Computed values

Zr2TiC2 (space group C2/m) / r²SCAN / density ρ: 5.80 g/cm^3 / ΔE vs. competing phases: 65 meV/atom / E_coh per atom: 7.08 eV/atom / N(E_F): 0.35 per eV per atom
Ga2GeTe (space group I-42d) / AFQMC on cohesion (with the RPA's size correction) / cohesive energy from auxiliary-field quantum Monte Carlo: 3.31 eV/atom / fraction of the cohesive energy due to electron correlation: 47.2 %
Co (space group Fm-3m), no spin / r²SCAN / E_f: 0.50 eV/atom; vs lab value: Co (β, fcc, Fm-3m): formation enthalpy 0.11 kcal/mol (298 K, relative to hexagonal α-Co)
Ca2MnPt2 (space group Immm) / r²SCAN / E_FM − E_min (minimum over collinear and non-collinear orders): 37 meV per magnetic atom
Zr2CS MAX phase, compare: mixture / RPBE against the same mixture relaxed again / ΔE_RPBE vs. competing-phase mixture: -59 meV/atom
Ba2Sc2O5 (space group Ima2) / r²SCANh / E_f: -3.43 eV/atom
NiF3 (space group R-3) / r²SCAN+U / largest atom-resolved magnetic moment: 1.68 μB / spontaneous magnetization: 0.27 T / energy gain of the FM state over the most stable alternative spin configuration: 10 meV per magnetic atom
La2RhGe3 (30-31) surface (space group P6/mmm) / r²SCAN / surface energy per unit area: 1.14 J m⁻²
Sr2CeNb2N6 (space group I4/mmm) / r²SCAN / average volume per atom: 14.9 Å³ per atom
Li3SeF (space group Pm-3m) / AFQMC on cohesion (with the RPA's size correction) / cohesive energy from auxiliary-field quantum Monte Carlo: 3.766 eV/atom / fraction of the cohesive energy due to electron correlation: 29 %
Cs2AgMnCl6 (space group I4/mmm) / HSE06 / calculated energy band gap: 0.52 eV
HgZnTeS (space group R3m) / r²SCAN+rVV10 / E_f: -0.41 eV/atom
AlTiNbO6 (space group Pc) / r²SCAN / E_f: -3.15 eV/atom
Ni2HfGa (space group Fm-3m) / the RPA on formation and cohesion (on r²SCAN's orbitals) / E_f (RPA): -0.54 eV/atom / RPA cohesive energy: 4.94 eV/atom
Mg2HgTe2Se (space group Cmc21), (010) surface / r²SCAN+rVV10 / surface energy per unit area: 0.35 J m⁻²
SiP2O7 (space group P63/m) / r²SCAN+rVV10 / E_f: -2.54 eV/atom
ScHfSi2 (space group P21/m), (210) surface / r²SCAN / surface energy per unit area: 1.44 J m⁻²
LaCu3Ni4O12 (space group Im-3) / r²SCAN / E_f: -1.29 eV/atom
Sc7Mn6Ge8 (space group I4/mmm) / r²SCAN / E_f: -0.65 eV/atom
BaCaMgAs2 (space group Cmc21) / r²SCAN+rVV10 / net magnetic moment μ: 0.00 μ_B/atom
BaPtAs2 (space group Cmcm) / r²SCAN+rVV10 / net magnetic moment μ: 0.00 μ_B/atom
inverse spinel NiFe2O4 (space group Imma) / DFT (HSE06) / HSE06 starting-point band gap for G0W0: 2.58 eV
CuMg2InSe4 (space group Cm) / HSE06 / calculated minimum direct band gap: 1.00 eV / calculated band gap with SOC: 0.98 eV
MgHgGe2As4 (space group I-4) / r²SCAN+rVV10 / density ρ: 5.64 g/cm^3 / ΔE vs. competing phases: 33 meV/atom / E_coh per atom: 3.03 eV/atom